Computed values

Task: estimate the hybrid DFT (HSE06) result for Li3 Tl1 [No. 225] (at 1.5 GPa) (remark: without LO-TO splitting).
Answer: highest phonon wavenumber at q = 0 (without LO–TO splitting) 365 cm-1

Task: estimate the DFT (r2SCAN) result for Mg1 Pd3 Sc2 [No. 123] (at 2.5 GPa) (remark: without LO-TO splitting).
Answer: highest phonon wavenumber at q = 0 (without LO–TO splitting) 292 cm-1

Task: estimate the DFT (LDA) result for Cd2 Y1 [No. 191] (remark: without LO-TO splitting).
Answer: highest phonon wavenumber at q = 0 (without LO–TO splitting) 168 cm-1

Q: What does r2SCAN+D3(BJ) give for Nb2 Te1 [No. 129] (remark: without LO-TO splitting)?
A: The highest phonon wavenumber at q = 0 (without LO–TO splitting) is 242 cm-1.

Q: What does DFT (PBEsol) give for Al1 As1 Bi1 Ga1 [No. 26] (remark: without LO-TO splitting)?
A: The highest phonon wavenumber at q = 0 (without LO–TO splitting) is 343 cm-1.

Task: estimate the PET-OMat-S (machine-learned potential) result for Cd3 Mg3 S2 Se4 [No. 164] (remark: without LO-TO splitting).
Answer: highest phonon wavenumber at q = 0 (without LO–TO splitting) 313 cm-1

Task: estimate the HSE12 result for Mo8 Ta1 [No. 139] (remark: without LO-TO splitting).
Answer: highest phonon wavenumber at q = 0 (without LO–TO splitting) 304 cm-1

Task: estimate the SevenNet-l3i5 (machine-learned potential) result for O8 P2 Sn1 Sr1 [No. 12] (remark: without LO-TO splitting).
Answer: highest phonon wavenumber at q = 0 (without LO–TO splitting) 1138 cm-1

Q: What does MACE-MPA-0 (machine-learned potential) give for Co2 Ge2 La1 Zr1 [No. 164] (remark: without LO-TO splitting)?
A: The highest phonon wavenumber at q = 0 (without LO–TO splitting) is 203 cm-1.

Q: What does r2SCAN+D3(BJ)-ATM give for Cs6 O1 Te2 [No. 225] (remark: without LO-TO splitting)?
A: The highest phonon wavenumber at q = 0 (without LO–TO splitting) is 247 cm-1.

Q: What does DFT (PBEsol) give for Ga1 Hf4 Si1 [No. 97] (remark: without LO-TO splitting)?
A: The highest phonon wavenumber at q = 0 (without LO–TO splitting) is 313 cm-1.

Task: estimate the MACE-MPA-0 (machine-learned potential) result for Au1 Ba1 O2 [No. 194] (+2.25% shear strain between [0001] and [11-20]) (remark: without LO-TO splitting).
Answer: highest phonon wavenumber at q = 0 (without LO–TO splitting) 650 cm-1